Simulation summary

Crystal  Space group  System  Functional  Direction-averaged surface stress (tensile positive) [N/m]
Ni₃In(0001) surface  No. 194  outermost layer Ni₃In, subsurface Ni₃In  r2SCAN  2.8
Ruddlesden-Popper Ba₄Zr₃S₁₀(001) surface  No. 139  outermost layer S, subsurface Ba  r2SCAN+rVV10  0.4
Ru₂VGa(100) surface  No. 225  outermost layer half a plane of Ru, subsurface VGa  r2SCAN  2.7
YWN₂(001) surface  No. 62  outermost layer N, subsurface W  r2SCAN  1.7
CrNiB3  Cmcm  (110) surface, ending in Cr over Ni  r2SCAN  -0.1
InSbS(401̄) surface  No. 12  outermost layer Sb, subsurface In  r2SCAN+rVV10  0.2
TmRhSn  P-62m  (10-10) surface, ending in half a plane of TmRhSn over Sn  r2SCAN  1.0
marcasite iron disulphide(100) surface  -  outermost layer S, subsurface Fe  r2SCAN  1.2
Ge₅Te₆(131) surface  No. 12  outermost layer Ge₅Te₆, subsurface Ge₅Te₆  r2SCAN+rVV10  0.4
V₂Ru(001) surface  No. 139  outermost layer half a plane of Ru, subsurface V  r2SCAN  3.7
Sr₃Al₂Bi₄(110) surface  No. 15  outermost layer half a plane of Sr, subsurface Bi  r2SCAN+rVV10  0.2
TiCoPtZn(100) surface  No. 216  outermost layer half a plane of TiZn, subsurface CoPt  r2SCAN  3.3
BaPtP(100) surface  No. 198  outermost layer P, subsurface BaPt  r2SCAN  0.6
Y₃Mg₃PtZn₂(101̄0) surface  No. 189  outermost layer Y, subsurface Zn  r2SCAN  0.1
YCuAs₂(102) surface  No. 129  outermost layer CuAs, subsurface Y  r2SCAN  0.0
Ba₂VSe₄(010) surface  No. 11  outermost layer Se, subsurface Ba₂VSe₂  r2SCAN+rVV10  0.1